{"compound": "monoclinic C17H13N", "space_group": "No. 15", "method": "r2SCAN+rVV10", "mean C Bader volume [Å3]": 10.8, "mean H Bader volume [Å3]": 6.4, "mean N Bader volume [Å3]": 16.4}
{"compound": "KSrBe2(BO3)2F", "space_group": "P63/m", "method": "r²SCAN", "mean K Bader volume [Å3]": 17.9, "mean Sr Bader volume [Å3]": 16.5, "mean Be Bader volume [Å3]": 1.4, "mean B Bader volume [Å3]": 1.7, "mean O Bader volume [Å3]": 15.7, "mean F Bader volume [Å3]": 13.7}
{"compound": "monoclinic AuNiLa", "space_group": "No. 14", "method": "r²SCAN", "mean La Bader volume [Å3]": 21.4, "mean Ni Bader volume [Å3]": 16.1, "mean Au Bader volume [Å3]": 24.3}
{"compound": "orthorhombic InZnZr", "space_group": "No. 65", "method": "r²SCAN", "mean Zr Bader volume [Å3]": 16.9, "mean Zn Bader volume [Å3]": 18.1, "mean In Bader volume [Å3]": 23.7}
{"compound": "cubic Fe2ZrSc", "space_group": "No. 225", "method": "r²SCAN", "mean Sc Bader volume [Å3]": 10.8, "mean Zr Bader volume [Å3]": 15.6, "mean Fe Bader volume [Å3]": 19.6}
{"compound": "rhombohedral Mg9Si5", "space_group": "No. 148", "method": "r²SCAN", "mean Mg Bader volume [Å3]": 7.0, "mean Si Bader volume [Å3]": 42.1}
{"compound": "orthorhombic SnPt5Pd2", "space_group": "No. 55", "method": "r²SCAN", "mean Pd Bader volume [Å3]": 14.3, "mean Pt Bader volume [Å3]": 16.6, "mean Sn Bader volume [Å3]": 13.6}
{"compound": "K3Ti2Cl9", "space_group": "Cmc21", "method": "r2SCAN+U+rVV10", "mean K Bader volume [Å3]": 22.3, "mean Ti Bader volume [Å3]": 9.4, "mean Cl Bader volume [Å3]": 30.8}
{"compound": "orthorhombic Ca3Sb2", "space_group": "No. 62", "method": "r2SCAN+rVV10", "mean Ca Bader volume [Å3]": 16.1, "mean Sb Bader volume [Å3]": 55.3}
{"compound": "monoclinic Ni2Hf4AsP", "space_group": "No. 6", "method": "r²SCAN", "mean Hf Bader volume [Å3]": 14.4, "mean Ni Bader volume [Å3]": 17.3, "mean As Bader volume [Å3]": 20.9, "mean P Bader volume [Å3]": 19.5}
{"compound": "monoclinic PuCCl", "space_group": "No. 12", "method": "r2SCAN+rVV10", "mean Pu Bader volume [Å3]": 19.0, "mean C Bader volume [Å3]": 12.1, "mean Cl Bader volume [Å3]": 28.9}
{"compound": "monoclinic Tl3BS3", "space_group": "No. 11", "method": "r²SCAN", "mean Tl Bader volume [Å3]": 30.5, "mean B Bader volume [Å3]": 4.2, "mean S Bader volume [Å3]": 28.8}
{"compound": "monoclinic C7H11ClN2OS", "space_group": "No. 5", "method": "r2SCAN+rVV10", "mean C Bader volume [Å3]": 8.6, "mean H Bader volume [Å3]": 5.7, "mean O Bader volume [Å3]": 17.2, "mean N Bader volume [Å3]": 10.6, "mean S Bader volume [Å3]": 25.6, "mean Cl Bader volume [Å3]": 33.8}
{"compound": "rhombohedral SnY3Li3S8", "space_group": "No. 166", "method": "r²SCAN", "mean Li Bader volume [Å3]": 3.9, "mean Y Bader volume [Å3]": 14.2, "mean Sn Bader volume [Å3]": 14.5, "mean S Bader volume [Å3]": 31.5}
{"compound": "rhombohedral NpGaK2Cl6", "space_group": "No. 146", "method": "r2SCAN+U", "mean K Bader volume [Å3]": 22.0, "mean Ga Bader volume [Å3]": 24.6, "mean Np Bader volume [Å3]": 21.3, "mean Cl Bader volume [Å3]": 36.9}
{"compound": "triclinic Pd3NiK2F12", "space_group": "No. 1", "method": "r2SCAN+U", "mean K Bader volume [Å3]": 21.5, "mean Ni Bader volume [Å3]": 8.7, "mean Pd Bader volume [Å3]": 13.2, "mean F Bader volume [Å3]": 14.8}
{"compound": "triclinic UAgTlSe4", "space_group": "No. 2", "method": "r2SCAN+rVV10", "mean Tl Bader volume [Å3]": 29.7, "mean Ag Bader volume [Å3]": 19.6, "mean U Bader volume [Å3]": 19.8, "mean Se Bader volume [Å3]": 27.6}
{"compound": "tetragonal Pd4Ca2Sb3As", "space_group": "No. 115", "method": "r²SCAN", "mean Ca Bader volume [Å3]": 15.0, "mean Pd Bader volume [Å3]": 22.0, "mean Sb Bader volume [Å3]": 25.8, "mean As Bader volume [Å3]": 22.3}
{"compound": "monoclinic U2LiCs3Se6", "space_group": "No. 12", "method": "r2SCAN+rVV10", "mean Cs Bader volume [Å3]": 37.1, "mean Li Bader volume [Å3]": 4.6, "mean U Bader volume [Å3]": 21.1, "mean Se Bader volume [Å3]": 38.1}
{"compound": "MnWO4", "space_group": "P21/c", "method": "r2SCAN+U", "mean Mn Bader volume [Å3]": 10.0, "mean W Bader volume [Å3]": 8.6, "mean O Bader volume [Å3]": 12.8}
{"compound": "orthorhombic GdFrGeS4", "space_group": "No. 19", "method": "r2SCAN+rVV10", "mean Fr Bader volume [Å3]": 42.9, "mean Gd Bader volume [Å3]": 16.9, "mean Ge Bader volume [Å3]": 12.1, "mean S Bader volume [Å3]": 31.0}
{"compound": "orthorhombic In2RhEu", "space_group": "No. 63", "method": "r²SCAN", "mean Eu Bader volume [Å3]": 20.5, "mean Rh Bader volume [Å3]": 23.3, "mean In Bader volume [Å3]": 23.9}
{"compound": "tetragonal Fe2ZrB2", "space_group": "No. 139", "method": "r²SCAN", "mean Zr Bader volume [Å3]": 11.7, "mean Fe Bader volume [Å3]": 10.7, "mean B Bader volume [Å3]": 10.1}
{"compound": "cubic Co2As", "space_group": "No. 225", "method": "r²SCAN", "mean Co Bader volume [Å3]": 11.6, "mean As Bader volume [Å3]": 14.7}